formula  space group  case  experimental value  method  calculated direct band gap [eV]
BaAl4Se7  Pc  on the r2SCAN+rVV10 structure  -  G0W0 from HSE06  4.30
β-sodium ferrite  -  -  -  r2SCAN0  6.02
perovskite lanthanum indate  -  r²SCAN-relaxed geometry  -  r2SCAN0  5.46
δ-Y2S3  P21/m  -  band gap 2.58 eV (monoclinic)  B3LYP  2.94